| Crystal | System | Theory | Remark | IS energy vs. isolated neutral passivated site + NH3(g) [eV] | ETS − [E(neutral passivated site) + E(NH3, gas)] [eV] |
|---|---|---|---|---|---|
| trivalent Si center back-bonded to two Si atoms and one O atom near the Si(001)/HfO2 interface | 0.4 Å into the Si from interface 1, the upper (001) face of Si against HfO2, total charge 0, reaction: Si-H + NH3 → Si-NH2 + H2 | DFT-HSE06 | one path at one site in one model; not checked against measurements | 0.43 | 1.88 |